Simulation summary

V8Ga4BC3 [R3m] (+0.8% biaxial strain in the (0001) plane) was studied in r2SCAN meta-GGA, where its strain component in the direction normal to (0001) equals -0.536 %.
Sn2Ta2SSe7 [P3m1] (-0.8% biaxial strain in the (0001) plane) was studied in r2SCAN+D3(BJ), where its strain component in the direction normal to (0001) equals 0.474 %.
Within r2SCAN meta-GGA, rhombohedral Sn2Ge2Si3 [R3m] (+0.8% (0001) biaxial strain) is found to have a strain component in the direction normal to (0001) of -0.314 %.
trigonal W2TiMoS8 [P3m1] (-0.8% (0001) biaxial strain) was studied in r2SCAN+rVV10, where its strain component in the direction normal to (0001) equals 0.339 %.
trigonal LaLiCdAs2 [P3m1] (-0.75% (0001) biaxial strain) was studied in HSE06 hybrid DFT, where its strain component in the direction normal to (0001) equals 0.504 %.
Within HSE06+D3, rhombohedral SiCl3 [R-3] (-2.4% (0001) biaxial strain) is found to have a strain component in the direction normal to (0001) of 0.440 %.
rhombohedral Ta5Cr2 [R-3m] (+0.75% (0001) biaxial strain) was studied in r2SCAN meta-GGA, where its strain component in the direction normal to (0001) equals -0.689 %.
ilmenite-type MnGeO3 (-0.5% (0001) biaxial strain) was studied in r2SCAN meta-GGA, where its strain component in the direction normal to (0001) equals 0.430 %.
rhombohedral CuInSe2 [R-3m] (+3% (0001) biaxial strain) was studied in r2SCAN meta-GGA, where its strain component in the direction normal to (0001) equals -2.509 %.
trigonal ordered Ti0.25Zr0.75S0.25Se1.75 [P3m1] (+1.2% (0001) biaxial strain) was studied in HSE06+D3, where its strain component in the direction normal to (0001) equals -0.453 %.
Within HSE06+D3, Bi3SbS2Te4 [R3m] (-2.4% biaxial strain in the (0001) plane) is found to have a strain component in the direction normal to (0001) of 2.436 %.
Within r2SCAN meta-GGA, trigonal V2MoO6 [P-31m] (+1.2% (0001) biaxial strain) is found to have a strain component in the direction normal to (0001) of -1.331 %.